Calculated properties

brookite TiO₂ (space group Pbca, #61), -1.2% biaxial strain parallel to (001) by GFN1-xTB (tight binding) => energy relative to the unstrained structure 2.394 meV per atom, avg. in-plane stress (+ = tension) -3.380 GPa
Li₂Fe₃TeO₈ (space group P6₃mc, #186), +0.75% biaxial strain parallel to (0001) by MACE-MPA-0 (machine-learned potential) => energy relative to the unstrained structure 0.809 meV per atom, avg. in-plane stress (+ = tension) 1.519 GPa
PdSe (space group P42/m), +3% biaxial strain in the (001) plane by GGA-PBE => energy relative to the unstrained structure 13.30 meV per atom, avg. in-plane stress (+ = tension) 3.339 GPa
Ba₃Cd₂As₄ (space group C2/m, #12), -1.2% [010] uniaxial strain by PET-MAD-S 1.6+D3(BJ) (machine-learned potential) => energy relative to the unstrained structure 0.807 meV per atom, uniaxial stress σ (positive in tension) -0.762 GPa
CuPt-ordered Ga₂PAs, +1.5% [11-20] uniaxial strain by r2SCAN+D3(BJ) => energy relative to the unstrained structure 2.024 meV per atom, uniaxial stress σ (positive in tension) 2.005 GPa
Cd5HgS6 (space group Cm), +1% biaxial strain in the (001) plane by GGA-PBEsol => energy relative to the unstrained structure 1.326 meV per atom, avg. in-plane stress (+ = tension) 0.989 GPa
Mo₃ReS₈ (space group Imm2, #44), +2% biaxial strain parallel to (001) by DFT-LDA => energy relative to the unstrained structure 5.764 meV per atom, avg. in-plane stress (+ = tension) 2.486 GPa
rhombohedral double perovskite Ba₂BiTaO₆, +0.8% biaxial strain parallel to (10-10) by PET-OMAD-S+D3(BJ) (machine-learned potential) (remark: doubtful: the cells may differ in a second way, such as a distortion that only some of them made, so their differences needn't come from the stated change) => energy relative to the unstrained structure -0.583 meV per atom, avg. in-plane stress (+ = tension) 0.428 GPa
SnPtS₂Se₂, freestanding sheet, isotropic in-plane strain of -1.2% by RPBE (remark: doubtful: it includes the strain energy of another functional's geometry) => energy relative to the unstrained structure 8.348 meV per atom
BaHg₂Si₂Se₇ (space group Pc, #7), +2% biaxial strain parallel to (001) by PET-MAD-S 1.6 (machine-learned potential) => energy relative to the unstrained structure 2.211 meV per atom, avg. in-plane stress (+ = tension) 0.566 GPa
Pt₃ZnO₆ (space group Cmmm, #65), +1% [100] uniaxial strain by PET-OMat-S (machine-learned potential) => energy relative to the unstrained structure 0.893 meV per atom, uniaxial stress σ (positive in tension) 2.416 GPa
In3GaN3As (space group Pm), -1.2% uniaxial strain along [100] by PET-MAD-S 1.6 (machine-learned potential) => energy relative to the unstrained structure 1.265 meV per atom, uniaxial stress σ (positive in tension) -2.033 GPa
RbCaInP₂ (space group P-4m2, #115), +2.4% biaxial strain parallel to (001) by GGA-PBEsol => energy relative to the unstrained structure 7.324 meV per atom, avg. in-plane stress (+ = tension) 1.444 GPa
Cd2Mn2SeTe3 (space group Cm), +3% biaxial strain in the (001) plane by SevenNet-0+D3(BJ) (machine-learned potential) => energy relative to the unstrained structure 5.285 meV per atom, avg. in-plane stress (+ = tension) 0.880 GPa
HfZr₃O₈ (space group P-4m2, #115), -0.75% biaxial strain parallel to (001) by GGA-PBEsol => energy relative to the unstrained structure 2.411 meV per atom, avg. in-plane stress (+ = tension) -4.458 GPa
SrI2 (space group Fm-3m), +3% biaxial strain in the (001) plane, other dimensions held by SevenNet-0 (machine-learned potential) => energy relative to the unstrained structure 11.38 meV per atom, avg. in-plane stress (+ = tension) 1.290 GPa
Ru₂CuAl (space group Pmn2₁, #31), +4.5% biaxial strain parallel to (001) by PET-OMAD-S (machine-learned potential) => energy relative to the unstrained structure 50.02 meV per atom, avg. in-plane stress (+ = tension) 14.06 GPa
Y₆ScInN₈ (space group C2/m, #12), +2.4% [001] uniaxial strain by PET-MAD-S 1.6 (machine-learned potential) => energy relative to the unstrained structure 6.509 meV per atom, uniaxial stress σ (positive in tension) 6.056 GPa
MgCdF₄ (space group Cmmm, #65), +1% biaxial strain parallel to (001) by GGA-PBEsol => energy relative to the unstrained structure 0.820 meV per atom, avg. in-plane stress (+ = tension) 1.366 GPa
Cu3AsSe4 (space group I-42m), +0.75% biaxial strain in the (100) plane by PET-OMAD-S (machine-learned potential) => energy relative to the unstrained structure 0.472 meV per atom, avg. in-plane stress (+ = tension) 0.491 GPa
LiF (space group Fm-3m), +0.5% uniaxial strain along [001] by PBEsol+D3 => energy relative to the unstrained structure 0.088 meV per atom, uniaxial stress σ (positive in tension) 0.712 GPa
TiZrGe (space group Cmcm), -2.4% biaxial strain in the (001) plane by r2SCAN+SOC (remark: doubtful: it includes the strain energy of another functional's geometry) => energy relative to the unstrained structure 32.22 meV per atom
AgBiOTe (space group P4/nmm, #129), [100], [001] shear strain component = +2.25% by GGA-PBEsol => energy relative to the unstrained structure 1.154 meV per atom, shear stress 0.802 GPa
W₂S₃Se (space group P3m1, #156), -1% biaxial strain parallel to (0001) by PBE+D3(BJ) => energy relative to the unstrained structure 3.261 meV per atom, avg. in-plane stress (+ = tension) -2.953 GPa
Ga2AlSb3 (space group I-4m2), +1.5% shear strain between [110] and [001] by GGA-PBE => energy relative to the unstrained structure 0.759 meV per atom, shear stress 0.538 GPa
CdIn2SnSb4 (space group Cm), +1.5% biaxial strain in the (001) plane, other dimensions held by PET-OMAD-S (machine-learned potential) => energy relative to the unstrained structure 4.871 meV per atom, avg. in-plane stress (+ = tension) 1.408 GPa
spinel Ni₂GeO₄, -0.75% biaxial strain parallel to (001) by CHGNet 0.3.0 (machine-learned potential) => energy relative to the unstrained structure 0.569 meV per atom, avg. in-plane stress (+ = tension) -1.347 GPa
Ni₄AgCuSn₂ (space group R-3m, #166), -0.8% biaxial strain parallel to (0001) by PET-OMat-S (machine-learned potential) => energy relative to the unstrained structure 1.527 meV per atom, avg. in-plane stress (+ = tension) -2.197 GPa
Ga₂CS (space group P3m1, #156), +3.6% biaxial strain parallel to (10-10) by rSCAN => energy relative to the unstrained structure 21.98 meV per atom, avg. in-plane stress (+ = tension) 5.480 GPa
W₂SeTe₃, freestanding sheet, uniaxially strained in-plane by +0.75%, normal to a shortest lattice vector by PET-OMat-S (machine-learned potential) => energy relative to the unstrained structure 0.500 meV per atom, uniaxial stress (tension positive) 0.601 N/m
h-BN (space group P63/mmc), +2.4% biaxial strain in the (0001) plane, other dimensions held by vdW-DF-cx => energy relative to the unstrained structure 32.97 meV per atom, avg. in-plane stress (+ = tension) 24.19 GPa
SiGe (space group Ama2, #40), -1.6% [100] uniaxial strain by PET-MAD-S 1.6 (machine-learned potential) => energy relative to the unstrained structure 2.183 meV per atom, uniaxial stress σ (positive in tension) -2.067 GPa